DFT results

formula	symmetry	method	conduction-electron mean free path at 300 K calculated with r2SCAN plus any correction for spin-orbit interaction [nm]	ρph(300 K) from r2SCAN with any SOC correction [μΩ·cm]
GaSc4O	Cmcm	phonons alone in r2SCAN, at 300 K	2.7	99.39